DFT results

compound	method	remark	C-Si bond length in the transition state (breaking bond) [Å]	abs(ν_imag) at the TS, rigid slab [cm-1]	net adsorbate charge at the transition state from Bader analysis [e]	zero-point energy contribution to the forward activation barrier [eV]
the reaction SiCl3CH3* → CH3* + SiCl3* on Si-terminated tetragonal MoSi2(112)	rev-vdW-DF2	a lower path, on which other bonds change too, may exist	2.31	485	-0.37	-0.05
surface reaction SiClCH₂CHCH₂_ads → CH₂CHCH₂_ads + SiCl_ads on NiSi₂(111), Si termination	rev-vdW-DF2	-	2.40	86	-0.47	-0.03
the reaction SiCl2CH3* → CH3* + SiCl2* on Si-terminated MnP-type RhSi(011) (axes b < a < c)	rev-vdW-DF2	-	2.17	176	-0.16	-0.03
the reaction SiCl3CH3* → CH3* + SiCl3* on Si-terminated C49-TiSi2(021) (axes a < c < b)	rev-vdW-DF2	-	2.28	449	-0.40	-0.07
the reaction SiH3CH3* → CH3* + SiH3* on Ru/Si-terminated CsCl-type RuSi(110)	rev-vdW-DF2	it probably has a faster way to split	2.34	182	-0.05	-0.06
surface reaction SiF₂CH₃_ads → CH₃_ads + SiF₂_ads on CoSi₂(111), Si termination	rev-vdW-DF2	-	2.18	152	-0.23	-0.02
the reaction SiCl2CH3* → CH3* + SiCl2* on Si-terminated IrSi(011) (axes b < a < c)	rev-vdW-DF2	-	2.28	145	0.07	-0.03
surface reaction SiCl₂CH₃_ads → CH₃_ads + SiCl₂_ads on Mo₃Si(110), Si termination	rev-vdW-DF2	-	2.29	253	-0.57	-0.04
transfer of SiI from adsorbed cyclo[C(CH₂CH₃)(SiI)CHCHCHCH] to the (Ni,Si)-terminated (111) face of NiSi to leave an adsorbed EtCp ligand	rev-vdW-DF2	-	2.84	135	-1.07	-0.03
elementary step SiH₃CH₃* + * → CH₃* + SiH₃* on Mo(110)	rev-vdW-DF2	it probably has a faster way to split	2.45	291	-0.79	-0.06
elementary step Si(CH₃)₂* + * → SiCH₃* + CH₃* on Ni(111)	rev-vdW-DF2	-	2.41	139	0.54	-0.02
elementary step SiClCH₃* + * → CH₃* + SiCl* on Co(0001)	rev-vdW-DF2	-	2.29	204	0.14	-0.04